Computed values

DFT-PBEsol run on PdCo5 in #8, neutral antisite Pd on the Co sublattice (PdCo) (site 2 of 5), 36-atom cell finished: mean outward shift of the defect site's first shell of neighbours = 0.047 Å, largest shift of a host atom = 0.079 Å
DFT-PBEsol run on Sn2Ge3Se3Te2 in #8, neutral antisite Te on the Sn sublattice (TeSn) (6-fold site), 30-atom cell finished: mean outward shift of the defect site's first shell of neighbours = 0.079 Å, largest shift of a host atom = 0.254 Å
DFT (r2SCAN) run on InSc2N3 in #139, neutral In-site vacancy (VIn), 30-atom cell finished: mean outward shift of the defect site's first shell of neighbours = 0.139 Å, largest shift of a host atom = 0.165 Å
PBE+D3(BJ) run on NiPS3 in C2/m, neutral P vacancy, 30-atom cell finished: mean outward shift of the defect site's first shell of neighbours = -0.408 Å, largest shift of a host atom = 1.050 Å
DFT-PBEsol run on Pt5AlP in P4/mmm, neutral Pt-on-Al antisite, 28-atom cell finished: mean outward shift of the defect site's first shell of neighbours = 0.024 Å, largest shift of a host atom = 0.075 Å
DFT-PBEsol run on ordered Mo3Ga0.5Al0.5 in #200, neutral antisite Al on the Ga sublattice (AlGa), 32-atom cell finished: mean outward shift of the defect site's first shell of neighbours = 0.000 Å, largest shift of a host atom = 0.003 Å
DFT (r2SCAN) run on spinel CdGa2O4 in Fd-3m, neutral O vacancy, 28-atom cell finished: mean outward shift of the defect site's first shell of neighbours = -0.101 Å, largest shift of a host atom = 0.558 Å
DFT-PBEsol run on AgRbCs2F6 in #225, neutral Ag-site vacancy (VAg), 40-atom cell finished: mean outward shift of the defect site's first shell of neighbours = 0.142 Å, largest shift of a host atom = 0.495 Å
DFT (r2SCAN) run on MoTi4N5 in #12, neutral Ti-site vacancy (VTi) (site 1 of 2), 30-atom cell finished: mean outward shift of the defect site's first shell of neighbours = 0.076 Å, largest shift of a host atom = 0.217 Å
DFT-PBEsol run on Al2B3N5 in #160, neutral Al-site vacancy (VAl) (site 1 of 2), 40-atom cell finished: mean outward shift of the defect site's first shell of neighbours = 0.054 Å, largest shift of a host atom = 0.137 Å
DFT-PBEsol run on In4YGaAl6N12 in P1, neutral N vacancy (site 2 of 12), 24-atom cell finished: mean outward shift of the defect site's first shell of neighbours = -0.005 Å, largest shift of a host atom = 0.217 Å
DFT (r2SCAN) run on SiO2 in P1, neutral O vacancy (site 7 of 8), 24-atom cell finished: mean outward shift of the defect site's first shell of neighbours = -0.210 Å, largest shift of a host atom = 0.385 Å
DFT-PBE run on HgBa2Ca2Cu3O8 in P4/mmm, neutral Ca vacancy, 32-atom cell finished: mean outward shift of the defect site's first shell of neighbours = 0.122 Å, largest shift of a host atom = 0.232 Å
DFT-PBE run on GaIn3N4 in P-43m, neutral Ga vacancy, 32-atom cell finished: mean outward shift of the defect site's first shell of neighbours = 0.425 Å, largest shift of a host atom = 0.425 Å
rev-vdW-DF2 run on BN in #187, neutral N-site vacancy (VN) (site 1 of 2), under -3% of biaxial strain in the (0001) plane, 36-atom cell finished: mean outward shift of the defect site's first shell of neighbours = -0.147 Å, largest shift of a host atom = 0.147 Å
DFT-PBE run on Ti3GeO8 in #10, neutral O-site vacancy (VO) (site 4 of 4), 48-atom cell finished: mean outward shift of the defect site's first shell of neighbours = 0.270 Å, largest shift of a host atom = 0.272 Å
DFT-PBEsol run on tetragonal Ni2BaP4, neutral Ni-site vacancy (VNi), 28-atom cell finished: mean outward shift of the defect site's first shell of neighbours = 0.047 Å, largest shift of a host atom = 0.122 Å
DFT-PBEsol run on ScCsBr2Cl in #65, neutral Sc-site vacancy (VSc), under +2.25% of biaxial strain in the (110) plane, 30-atom cell finished: mean outward shift of the defect site's first shell of neighbours = 0.128 Å, largest shift of a host atom = 0.204 Å
DFT-PBEsol run on Sn2Ni2Cu3Ag in #6, neutral Sn-site vacancy (VSn) (site 2 of 2), 32-atom cell finished: mean outward shift of the defect site's first shell of neighbours = -0.277 Å, largest shift of a host atom = 2.466 Å
DFT-PBE run on IrRu in #166, neutral antisite Ru on the Ir sublattice (RuIr), 32-atom cell finished: mean outward shift of the defect site's first shell of neighbours = -0.009 Å, largest shift of a host atom = 0.009 Å
DFT (r2SCAN) run on Al6TaTi in #65, neutral antisite Ti on the Ta sublattice (TiTa), 32-atom cell finished: mean outward shift of the defect site's first shell of neighbours = -0.008 Å, largest shift of a host atom = 0.017 Å
PBE+D3(BJ) run on NbTaS2Se2 in #187, neutral Nb-site vacancy (VNb), 24-atom cell finished: mean outward shift of the defect site's first shell of neighbours = 0.080 Å, largest shift of a host atom = 0.091 Å
DFT-PBE run on InNbScC in #186, neutral antisite Nb on the In sublattice (NbIn), 32-atom cell finished: mean outward shift of the defect site's first shell of neighbours = -0.016 Å, largest shift of a host atom = 0.050 Å
DFT (r2SCAN) run on ordered W0.875Mo0.125 in #115, neutral Mo-site vacancy (VMo), 32-atom cell finished: mean outward shift of the defect site's first shell of neighbours = -0.032 Å, largest shift of a host atom = 0.097 Å
r2SCAN+D3(BJ) run on Bi3SbSe2Te4 in #8, neutral Se-site vacancy (VSe) (site 2 of 2), 30-atom cell finished: mean outward shift of the defect site's first shell of neighbours = -0.125 Å, largest shift of a host atom = 0.156 Å
DFT (r2SCAN) run on Y2ScAlO6 in R-3, neutral Y vacancy, 40-atom cell finished: mean outward shift of the defect site's first shell of neighbours = 0.183 Å, largest shift of a host atom = 0.318 Å
DFT (r2SCAN) run on ordered Mg0.75Zn0.25O in #221, neutral Mg-site vacancy (VMg), 32-atom cell finished: mean outward shift of the defect site's first shell of neighbours = 0.116 Å, largest shift of a host atom = 0.130 Å
DFT (r2SCAN) run on MoTiSi4 in #13, neutral Mo-site vacancy (VMo), 24-atom cell (remark: doubtful: the result may have an error that comes from the set-up or the analysis) finished: mean outward shift of the defect site's first shell of neighbours = -0.037 Å
DFT-PBEsol run on SrTiNi2Sb2 in R3m, neutral Sr vacancy, 24-atom cell finished: mean outward shift of the defect site's first shell of neighbours = -0.027 Å, largest shift of a host atom = 0.064 Å
PBE+D3(BJ) run on ordered Ga0.625Al0.375Se in #156, neutral Al-site vacancy (VAl) (site 1 of 3), 48-atom cell finished: mean outward shift of the defect site's first shell of neighbours = -0.303 Å, largest shift of a host atom = 1.328 Å
DFT-PBE run on SnGeSiN4 in #11, neutral antisite Ge on the Sn sublattice (GeSn), 28-atom cell finished: mean outward shift of the defect site's first shell of neighbours = -0.134 Å, largest shift of a host atom = 0.162 Å
PBE+D3(BJ) run on BiSb3Se2Te4 in #8, neutral Sb-site vacancy (VSb) (site 1 of 3), 30-atom cell finished: mean outward shift of the defect site's first shell of neighbours = -0.062 Å, largest shift of a host atom = 0.141 Å